DFT results

At the ωB97M-V//ωB97X-D3(BJ) level, the formation of Ir(SiH3)2(acac)(cod) from Ir(acac)(cod) and Si2H6 by gas-phase oxidative addition (acac: acetylacetonate, cod: 1,5-cyclooctadiene) (remark: this method missed its lab check on transition metals' reaction enthalpies) shows an enthalpy of reaction at 298 K of -89.2 kJ mol⁻¹, a Gibbs free energy change for the reaction at 100 °C and 1 bar of -23.2 kJ mol⁻¹, a Gibbs free energy change for the reaction at 200 °C and 1 bar of -5.3 kJ mol⁻¹, a Gibbs free energy change for the reaction at 300 °C and 1 bar of 12.4 kJ mol⁻¹ and a Gibbs free energy change for the reaction at 400 °C and 1 bar of 29.9 kJ mol⁻¹.

According to B2GP-PLYP-D3(BJ)//ωB97X-D3(BJ), gaseous SnHBr3 (name: tribromohydridotin) (remark: not checked against measurements) has a vertical IP of 10.83 eV, an adiabatic IE of 10.08 eV, a vertical electron affinity of 0.80 eV, an electron affinity (adiabatic) of 2.05 eV and a vertical detachment energy of the anion of 3.13 eV.

At the ωB97M-V//ωB97X-D3(BJ) level, the gas-phase dissociation HfCl4(NCMe) → HfCl4 + MeCN (NCMe: acetonitrile) (remark: not checked against measurements) shows a D_0 of 0.74 eV.

According to ωB97M-V//ωB97X-D3(BJ), the loss of Br⁻ from ZrCl2Br on gas-phase electron attachment to leave neutral ZrCl2 (remark: not checked against measurements) has a 0 K thermochemical limit for the reaction of 1.28 eV.

At the PBEsol level, the perovskite modification of CaZrO3 (single-domain P21/m film, (001) orientation, biaxial strain of -1%, a ≤ b in pseudocubic notation, fixed cell at 0 K) (remark: not checked against measurements) shows a ΔD/(ε_0 ΔE) normal to the film between E = ±1 MV/cm of 35.2, an induced polarization along the film normal at E = 1 MV/cm of 3.03 μC/cm2 and an energy-storage density W at 1 MV/cm normal to the film of 1.49 J/cm³.

According to HSE06, V(N)-Al(Si) in sinoite (disilicon dinitride oxide) (charge -1, spin 1/2, about C1 symmetry, nucleus: O with 2 Si at 1.62 to 1.65 Å, 1.65 Å from the atom with the most spin) has a site-projected net spin of p character (PAW sphere) of 0.025 electrons.

At the CCSD(T)//PBE0-D3(BJ) level, the gas-phase reaction InH2(hmds) → InH + SiMe3(NHSiMe3) (hmds: bis(trimethylsilyl)amido) (remark: not checked against measurements) shows a H_TS − H_reactants at 298 K, single step of 183.7 kJ mol⁻¹.

At the r2SCAN level, a Zn atom (bonded to 4 O; 3.79 Å from the defect) at interstitial H (charge -1; as H on metal; nearest metals Ga at 1.6 Å, Zn at 2.1 Å, In at 2.7 Å, Zn at 3.2 Å and Ga at 3.3 Å) in amorphous In-Ga-Zn oxide (In:Ga:Zn = 1:3:6) (remark: not checked against measurements; a learned potential made the glass; usually not the lowest form at this charge; includes a lasting rearrangement of the glass; without the cell's charged background, about 0.2 eV higher per unit of positive charge; with the core hole its sign may differ) shows an initial-state Zn 1s binding energy relative to the average for zinc in the defect-free film of -0.42 eV and an initial-state Zn 1s core-level binding energy shift relative to the same atom in the defect-free structure of -0.20 eV.